Compound	Symmetry	Functional	Result
As6 La2 Sr3 U1	C2/m, #12	r2SCAN+rVV10	distance to the next valence band 0.18 eV
Ga3 Ir1 Sr1	Cmcm, #63	r2SCAN	interband ε2 (3 eV) 11; interband ε2 (5 eV) 7.0
MgGaBO4	Cmcm	r2SCAN + spin-orbit coupling	valence spin splitting 0.00 meV; valence spin splitting coefficient α 0.00 eV Å; conduction spin splitting 0.00 meV; conduction spin splitting coefficient α 0.00 eV Å
In2 Rh2 Zr1	P3̄m1, #164	r2SCAN	field gradient Vzz (In) -11.7 ×10²¹ V/m²; field gradient's asymmetry (In) 0.00; quadrupole coupling size (In) 219 MHz; highest NQR line (In) 36.6 MHz
Ba1 Sb1 Sr1	P4/nmm, #129	r2SCAN+rVV10	bulk modulus 29 GPa
Ni7 Ti1	P6̄m2, #187	r2SCAN	interband ε2 (3 eV) 20; interband ε2 (5 eV) 8.9
Ag3 O14 P2 Sb3	P2₁/c, #14	HSE06	calculated band gap 2.4 eV
La2Pd2In	Cmmm	r2SCAN	states at the Fermi level per eV per atom of its element (La 5d) 0.83; states at the Fermi level per eV per atom of its element (La 4f) 0.076; states at the Fermi level per eV per atom of its element (Pd 4d) 0.11; states at the Fermi level per eV per atom of its element (In 5s) 0.021; states at the Fermi level per eV per atom of its element (In 5p) 0.58
Ag2 Cl6 Mg1 Rb2	R3̄m, #166	r2SCAN+rVV10 shifted to the HSE06 gap	refractive index at long wavelengths 1.72; electronic permittivity 2.94; refractive index at 589 nm 1.75; birefringence at long wavelengths 0.050; birefringence at 589 nm 0.059; Abbe number 33
Cr1 Ta2 Ti1	P4/mmm, #123	r2SCAN	states at the Fermi level per eV per atom of its element (Ti 3d) 1.48; states at the Fermi level per eV per atom of its element (Ta 5d) 0.84; states at the Fermi level per eV per atom of its element (Cr 3d) 1.13
CsAcSnS4	P21/m	r2SCAN+rVV10	field gradient Vzz (Sn) -5.77 ×10²¹ V/m²; field gradient's asymmetry (Sn) 0.09
Ir1 Si3 Y2	Fmmm, #69	r2SCAN	mean Bader basin volume (Y) 15.1 Å³; mean Bader basin volume (Ir) 28.0 Å³; mean Bader basin volume (Si) 19.4 Å³